Simulation summary

| compound | symmetry | theory | result |
|---|---|---|---|
| PtLaSi | P6₃/mmc | DFT-r2SCAN | decomposition energy ΔE_d (compound minus competing phases) 30 meV/atom; N(E_F) 0.81 per eV per atom |
| Al₅Cu₃ | F4̄3m | DFT-r2SCAN | decomposition energy ΔE_d (compound minus competing phases) 44 meV/atom; N(E_F) 0.27 per eV per atom |
| Nd8Ti8O19Se9 | Pm | DFT-r2SCAN | decomposition energy ΔE_d (compound minus competing phases) 39 meV/atom |
| Sr₃O₄ | Cm | DFT-r2SCAN | decomposition energy ΔE_d (compound minus competing phases) 36 meV/atom |
| NaOH | Pmn2₁ | DFT-r2SCAN | decomposition energy ΔE_d (compound minus competing phases) 45 meV/atom |
| Na2ZnSiTe4 | C2 | r²SCAN+rVV10 | decomposition energy ΔE_d (compound minus competing phases) 39 meV/atom |
| ThSiTe | Cmmm | r²SCAN+rVV10 | decomposition energy ΔE_d (compound minus competing phases) 87 meV/atom; N(E_F) 0.11 per eV per atom |
| Cs₂P₂S₆ | Immm | r²SCAN+rVV10 | decomposition energy ΔE_d (compound minus competing phases) -66 meV/atom |
| TiBeCs₂O₄ | F4̄3m | DFT-r2SCAN | decomposition energy ΔE_d (compound minus competing phases) 44 meV/atom |
| Ag₃Ti₃O | P4/mmm | DFT-r2SCAN | decomposition energy ΔE_d (compound minus competing phases) 54 meV/atom; N(E_F) 0.37 per eV per atom |
| K4Li3Be3(BF4)F12 | P-43n | r²SCAN+rVV10 | decomposition energy ΔE_d (compound minus competing phases) 28 meV/atom |
| WCa₂O₅ | C2/c | DFT-r2SCAN | decomposition energy ΔE_d (compound minus competing phases) 42 meV/atom |
| PtBi₂TeSe₄ | P3m1 | r²SCAN+D4 | decomposition energy ΔE_d (compound minus competing phases) 38 meV/atom |
| ZnYSi | P6̄m2 | r²SCAN+rVV10 | decomposition energy ΔE_d (compound minus competing phases) -41 meV/atom; N(E_F) 0.38 per eV per atom |
| SnAlSbO₆ | P312 | DFT-r2SCAN | decomposition energy ΔE_d (compound minus competing phases) 44 meV/atom |
| orthorhombic Ca₂Si | Pnma | DFT-r2SCAN | decomposition energy ΔE_d (compound minus competing phases) -43 meV/atom |
| GaBr | P3̄m1 | r²SCAN+rVV10 | decomposition energy ΔE_d (compound minus competing phases) 175 meV/atom; N(E_F) 0.18 per eV per atom |
| Zr₂HfN₃ | R3̄m | DFT-r2SCAN | decomposition energy ΔE_d (compound minus competing phases) 32 meV/atom |
| Ge₃TeI₂Br₂ | C2 | r²SCAN+rVV10 | decomposition energy ΔE_d (compound minus competing phases) 32 meV/atom |
| MgSb₂Po₂I₄ | P3m1 | HSE06+D3 | decomposition energy ΔE_d (compound minus competing phases) 24 meV/atom |
| BeMoGe | Cmcm | DFT-r2SCAN | decomposition energy ΔE_d (compound minus competing phases) 51 meV/atom; N(E_F) 0.23 per eV per atom |
| LiIrS2 | P-3m1 | DFT-r2SCAN | decomposition energy ΔE_d (compound minus competing phases) -7 meV/atom |
| Cd₃Cs₄ | P6₃/m | DFT-r2SCAN | decomposition energy ΔE_d (compound minus competing phases) 24 meV/atom; N(E_F) 0.77 per eV per atom |
| W₃O₁₂B₂ | P1 | DFT-r2SCAN | decomposition energy ΔE_d (compound minus competing phases) 37 meV/atom |